First-principles data

Q: What does r2SCAN+rVV10 give for the etch step (*O)Si(CH3)3 + HF(g) + NH3(g) → (*O)SiF(CH3)2 + CH4(g) + NH3(g) (HF replacing CH3, with NH3 as the proton's relay) on α-cristobalite SiO2(101) with 2.4 OSiMe3 and 2.4 OH per nm² (1.63 nm² cell)?
A: The atomic charge of the reacting Si atom at the transition state from Bader analysis is 3.11 e, the atomic charge of the reacting C atom at the transition state from Bader analysis is -0.59 e, the atomic charge of the reacting F atom at the transition state from Bader analysis is -0.89 e and the atomic charge of the reacting N atom at the transition state from Bader analysis is -1.06 e.

Task: estimate the r2SCAN+rVV10 result for the reaction [C2H3O2]* + Mo(NMe2)4 → NMe2* + [C2H3O2]Mo(NMe2)3 (Mo(NMe2)4 = tetrakis(dimethylamido)molybdenum) at a full inhibitor layer of acetic acid (bound by AcOH + NH2* → C2H3O2* + NH3; 4.3 per nm²), less one molecule per cell, on amorphous Si3N4 with surface densities of 4.3 NH2 and 4.3 NH per nm² (cell footprint 1.16 nm²) (remark: an unconfirmed saddle; one patch of a glass that a learned potential made; the slab has a lower form).
Answer: atoms-in-molecules (AIM) charge of the reacting Si atom at the transition state 3.17 e, atoms-in-molecules (AIM) charge of the reacting O atom at the transition state -1.45 e, atoms-in-molecules (AIM) charge of the reacting Mo atom at the transition state 1.97 e and atoms-in-molecules (AIM) charge of the reacting N atom at the transition state -1.16 e